Calculated properties

When Co2NiCu in Pmm2 is calculated with r²SCAN, the volume is 11 Å³ per atom.